DFT results

| crystal | case | method | remark | standard deviation of per-atom In 1s binding-energy shifts in the initial-state approximation [eV] | minimum initial-state ΔBE(In 1s) referenced to the average BE [eV] | maximum initial-state In 1s binding-energy shift relative to the mean over these atoms [eV] |
|---|---|---|---|---|---|---|
| amorphous indium gallium zinc oxide with an atomic ratio of In:Ga:Zn = 10:1:1 | 60 In atoms, undefected host, quenched structure no. 6 | r2SCAN | not checked against measurements; a learned potential made the glass | 0.32 | -0.87 | 0.76 |
| amorphous indium gallium zinc oxide with an atomic ratio of In:Ga:Zn = 4:1:1 | 48 In atoms, undefected host, quenched structure no. 6 | r2SCAN | not checked against measurements; a learned potential made the glass | 0.31 | -0.65 | 0.65 |